Calculated properties

formula & case & functional & remark & energy change on moving the solute from a substitutional site in bulk Cu to the segregation site [eV] \\
\hline
S at the Σ11 (113)[1$\bar{1}$0] symmetric tilt grain boundary of fcc Cu & substitutional at a Cu site 1.2 Å from the GB plane, one solute per 0.85 nm² & r²SCAN & this method missed its lab check & -0.38 \\